According to AM05, the (10-10) surface of Ti2CN (P-3m1) (5.2 Å film) (remark: doubtful: it includes the strain energy of another functional's geometry) has a specific surface energy of 2.61 J/m2. According to DFT-LDA, a film with its surfaces parallel to the (111) planes of InLa₃ (thickness t ≈ 9 Å) has a calculated energy band gap of 0.00 eV. Measurements on In2O3 (Ia-3) find an electron affinity of 4.3 eV. According to GGA-PBE, the (0001) surface of corundum-type In₂O₃ (4.8 Å thick) has an EA of 4.16 eV. At the GGA-PBEsol level, the (100) surface of orthorhombic FeCo (Cmmm) (5.6 Å thick) shows a net magnetic moment μ of 2.34 μ_B/atom.